First-principles data

1. HfSiO4 (I41/amd), at 20 GPa: HSE06 calculated direct band gap 7.603 eV